Calculated properties

According to PET-OMat-S (machine-learned potential), cubic LaYCu2 (No. 225) (remark: without LO-TO splitting) has a top zone-centre optical mode of 126 cm-1.
At the r2SCAN+rVV10 level, a neutral N vacancy (site 6 of 8) in monoclinic In4GaAl3N8 (No. 8) (cell size N_atoms = 32) shows a calculated largest gap near EF of 1.578 eV and a calculated electronic gap between occupied and empty levels of 0.000 eV.
At the HSE06 level, monoclinic GeSiC3 (No. 8) shows a DOS within ~0.4 eV of EF of 0.103 states/eV per atom.
According to HLE16, a neutral Br antisite on the Ni site in hexagonal FrNiBr3 (No. 194) (cell size N_atoms = 30) has a total magnetization of the cell of 13 Bohr magnetons and a largest single-site spin moment (m_max) of 1.284 Bohr magnetons.
At the optPBE-vdW level, Te-site I in trigonal Sc6RuTe2 (No. 157) (1 in every 6 substituted) shows a DOS within ~0.4 eV of EF of 0.972 states/eV per atom.
According to r²SCAN, In-site Cd in cubic ZrNi4In (No. 216) (1 in every 4 substituted) has a DOS within ~0.4 eV of EF of 0.780 states/eV per atom.
According to LDA, Ge-site Sb in monoclinic Li2ZnGeS4 (No. 7) (1 in every 4 substituted) has a total magnetization of the cell of 1 Bohr magnetons and a largest single-site spin moment (m_max) of 0.123 Bohr magnetons.
According to GGA-PBEsol, the (110) face of tetragonal ordered ZrIn0.5Al0.5 (No. 123) (4.3-Å-thick slab) has an E_vac − EF of 3.70 eV.
At the r²SCAN level, neutral interstitial vanadium in rhombohedral V2Te3 (No. 167) (cell size N_atoms = 30) shows a maximum host-atom displacement of 0.086 Å.
According to r2SCAN+SOC, Ti-site W in cubic Ti6Al2O (No. 225) (1 in every 24 substituted) (remark: doubtful: it includes the strain energy of another functional's geometry) has an energy of substitution of 1.08 eV.
According to r²SCAN, BaCu2GaS4 (I-42m) has a DOS within ~0.4 eV of EF of 0.415 states/eV per atom.
At the HSE06 level, the (10-10) face of hexagonal Co5Al (No. 189) (11.2-Å-thick slab) (remark: doubtful: the cells may be in different spin or electronic states, so their differences needn't come from the stated change) shows an E_vac − EF of 4.45 eV.
At the GGA-PBEsol level, the (10-10) face of rhombohedral Rb2CdSnCl6 (No. 148) (6.6-Å-thick slab) shows an electron affinity χ of 3.10 eV.
At the HSE06 level, the (001) surface of Na2TiO3 (C2/c) (5.0 Å film) shows a specific surface energy of 0.79 J m-2.
At the HSE06 level, a neutral Y vacancy in tetragonal CaYPd6 (No. 123) (supercell size: 32 atoms, reference: pure elements) (remark: doubtful: it includes the strain energy of another functional's geometry) shows a defect formation energy of 5.72 eV.
According to LDA, an ultrathin sheet of rhombohedral ordered Hf0.75Ti0.25S2 (No. 166) (1L) has an E_vac − E_VBM of 6.38 eV.